Computed values

crystal	space group	case	theory	e²qQ/h of ²⁷Al [MHz]	atomic spin population (Voronoi partitioning) [electrons]
wurtzite AlN	P63mc, hexagonal	Ca–Zn defect pair (Ca_Al–Zn_Al), charge 0, spin 1, about C1 symmetry, nucleus: Al with 4 N at 1.86 to 1.88 Å, 5.32 Å from the atom with the most spin	DD-PBE0 on HSE06 geometries	-3.69	-0.001